Crystal & Symmetry & System & Method & Remark & Result \\
\hline
ε-Ti2N & P42/mnm & (001) surface, 7.6 Å film & GGA-PBE & - & mean nearest-neighbour (NN) spacing 2.007 Å; vertical distance between the film's topmost and bottommost nuclei 6.036 Å; shortest interatomic contact 1.916 Å \\
In2AlP2Sb & Imm2 & (100) surface plane, thickness t = 10.5 Å & GGA-PBEsol & - & mean nearest-neighbour (NN) spacing 2.498 Å; vertical distance between the film's topmost and bottommost nuclei 9.363 Å; shortest interatomic contact 2.345 Å \\
TiO2(B) & C2/m & (100) surface plane, thickness t = 17.5 Å & GGA-PBEsol & - & mean nearest-neighbour (NN) spacing 1.849 Å; vertical distance between the film's topmost and bottommost nuclei 17.28 Å; shortest interatomic contact 1.729 Å \\
In & - & film, in (0001) orientation,, ca. 14 Å thick, outermost indium exchanged for tin & GGA-PBE & - & mean nearest-neighbour (NN) spacing 3.327 Å; vertical height h between the lowest and highest atoms 11.06 Å; minimum distance d_min from a substitution site to any atom in the rest of the slab 3.320 Å \\
In2CO & R3m & (11-20) surface plane, thickness t = 3.7 Å & GGA-PBE & - & mean nearest-neighbour (NN) spacing 2.114 Å; vertical distance between the film's topmost and bottommost nuclei 2.488 Å; shortest interatomic contact 2.092 Å \\
TaN & P63/mmc & (10-10) surface plane, thickness t = 10.1 Å & GGA-PBE & - & mean nearest-neighbour (NN) spacing 2.174 Å; vertical distance between the film's topmost and bottommost nuclei 8.956 Å; shortest interatomic contact 2.136 Å \\
K4ZnAs2 & R-3m & (11-20) surface plane, thickness t = 5.7 Å & GGA-PBEsol & - & mean nearest-neighbour (NN) spacing 2.782 Å; vertical distance between the film's topmost and bottommost nuclei 3.465 Å; shortest interatomic contact 2.284 Å \\
MgMnN2 & I-42d & (110) surface plane, thickness t = 9.6 Å & GGA-PBEsol & doubtful & mean nearest-neighbour (NN) spacing 1.816 Å; vertical distance between the film's topmost and bottommost nuclei 8.323 Å; shortest interatomic contact 1.645 Å \\
AgTiGe & P-62m & (10-10) surface plane, thickness t = 5.8 Å & GGA-PBE & - & mean nearest-neighbour (NN) spacing 2.620 Å; vertical distance between the film's topmost and bottommost nuclei 4.058 Å; shortest interatomic contact 2.602 Å \\
PtSeTe & P3m1 & (11-20) surface plane, thickness t = 7.8 Å & GGA-PBE & - & mean nearest-neighbour (NN) spacing 2.539 Å; vertical distance between the film's topmost and bottommost nuclei 6.224 Å; shortest interatomic contact 2.448 Å \\
MnZn3 & P63/mmc & (0001) surface plane, thickness t = 4.3 Å & GGA-PBE & - & mean nearest-neighbour (NN) spacing 2.605 Å; vertical distance between the film's topmost and bottommost nuclei 2.583 Å; shortest interatomic contact 2.605 Å \\
Al5GaSb6 & Cm & (010) surface plane, thickness t = 6.6 Å & r²SCAN & - & mean nearest-neighbour (NN) spacing 2.666 Å; vertical distance between the film's topmost and bottommost nuclei 4.881 Å; shortest interatomic contact 2.652 Å \\
fergusonite YNbO4 & - & (010) surface plane, thickness t = 16.4 Å & GGA-PBEsol & - & mean nearest-neighbour (NN) spacing 1.935 Å; vertical distance between the film's topmost and bottommost nuclei 15.55 Å; shortest interatomic contact 1.837 Å \\
NiS & Fm-3m & (110) surface plane, thickness t = 13.2 Å & GGA-PBEsol & - & mean nearest-neighbour (NN) spacing 2.263 Å; vertical distance between the film's topmost and bottommost nuclei 11.48 Å; shortest interatomic contact 2.194 Å \\
NaI & - & (110) film, about 11 Å thick, with Ag for the outermost Na & GGA-PBEsol & - & mean nearest-neighbour (NN) spacing 2.979 Å; vertical height h between the lowest and highest atoms 8.941 Å; minimum distance d_min from a substitution site to any atom in the rest of the slab 2.787 Å \\
HfNbN2 & Pmmn & (001) surface plane, thickness t = 15.8 Å & GGA-PBEsol & - & mean nearest-neighbour (NN) spacing 2.189 Å; vertical distance between the film's topmost and bottommost nuclei 14.47 Å; shortest interatomic contact 2.148 Å \\
β-GaN & - & (110) surface plane, thickness t = 6.4 Å & GGA-PBEsol & - & mean nearest-neighbour (NN) spacing 1.884 Å; vertical distance between the film's topmost and bottommost nuclei 4.833 Å; shortest interatomic contact 1.844 Å \\
InSbSe3 & R3m & atomically thin sheet, 2 monolayers & r2SCAN+D3(BJ) & - & mean nearest-neighbour (NN) spacing 2.758 Å; vertical height h between the lowest and highest atoms 16.07 Å; average spacing between neighboring layers 9.519 Å \\
MgAg3 & - & (100) film, about 8 Å thick, with Cd for the outermost Mg & GGA-PBEsol & - & mean nearest-neighbour (NN) spacing 2.853 Å; vertical height h between the lowest and highest atoms 6.248 Å; minimum distance d_min from a substitution site to any atom in the rest of the slab 2.903 Å \\
CuS2 & Pa-3 & (001) surface plane, thickness t = 8.6 Å & GGA-PBEsol & - & mean nearest-neighbour (NN) spacing 2.151 Å; vertical distance between the film's topmost and bottommost nuclei 6.970 Å; shortest interatomic contact 2.044 Å \\
LaCu2 & P6/mmm & (11-20) surface plane, thickness t = 4.3 Å & GGA-PBEsol & - & mean nearest-neighbour (NN) spacing 2.589 Å; vertical distance between the film's topmost and bottommost nuclei 2.108 Å; shortest interatomic contact 2.420 Å \\
Zn3Si2GeN6 & P31m & (10-10) surface, 14.0 Å film & GGA-PBE & - & mean nearest-neighbour (NN) spacing 1.798 Å; vertical distance between the film's topmost and bottommost nuclei 13.05 Å; shortest interatomic contact 1.641 Å \\
Mo2ReS6 & Cm & atomically thin sheet, 2 monolayers & PBE+D3(BJ) & - & mean nearest-neighbour (NN) spacing 2.386 Å; vertical height h between the lowest and highest atoms 9.171 Å; average spacing between neighboring layers 5.988 Å \\
KLaTi2O6 & I-42m & (100) surface plane, thickness t = 8.2 Å & GGA-PBEsol & - & mean nearest-neighbour (NN) spacing 1.991 Å; vertical distance between the film's topmost and bottommost nuclei 7.497 Å; shortest interatomic contact 1.762 Å \\
OsGa3 & P42/mnm & (001) surface plane, thickness t = 16.9 Å & GGA-PBEsol & - & mean nearest-neighbour (NN) spacing 2.460 Å; vertical distance between the film's topmost and bottommost nuclei 16.42 Å; shortest interatomic contact 2.431 Å \\
MnFeSe2 & P-4m2 & atomically thin sheet, 4 monolayers & rev-vdW-DF2 & - & mean nearest-neighbour (NN) spacing 2.363 Å; vertical height h between the lowest and highest atoms 20.38 Å; average spacing between neighboring layers 5.756 Å \\
Zr2N & P42/mnm & (001) surface, 8.2 Å film & r²SCAN & - & mean nearest-neighbour (NN) spacing 2.171 Å; vertical distance between the film's topmost and bottommost nuclei 6.391 Å; shortest interatomic contact 2.071 Å \\
SnPb3O4 & I4mm & sheet, 2 layers & rVV10 & - & mean nearest-neighbour (NN) spacing 2.294 Å; vertical height h between the lowest and highest atoms 7.578 Å; average spacing between neighboring layers 5.105 Å \\
O3-KCrS2 & - & (11-20) surface plane, thickness t = 5.4 Å & r²SCAN & - & mean nearest-neighbour (NN) spacing 2.503 Å; vertical distance between the film's topmost and bottommost nuclei 4.759 Å; shortest interatomic contact 2.240 Å \\
ZrPtSi & F-43m & (110) surface plane, thickness t = 8.6 Å & GGA-PBEsol & - & mean nearest-neighbour (NN) spacing 2.529 Å; vertical distance between the film's topmost and bottommost nuclei 6.581 Å; shortest interatomic contact 2.433 Å \\
Ti2N2O & Cmc21 & (010) surface plane, thickness t = 12.0 Å & GGA-PBEsol & - & mean nearest-neighbour (NN) spacing 1.818 Å; vertical distance between the film's topmost and bottommost nuclei 11.70 Å; shortest interatomic contact 1.750 Å \\
FeCu3 & P4/mmm & (110) surface, 7.2 Å film & GGA-PBE & - & mean nearest-neighbour (NN) spacing 2.498 Å; vertical distance between the film's topmost and bottommost nuclei 5.398 Å; shortest interatomic contact 2.428 Å \\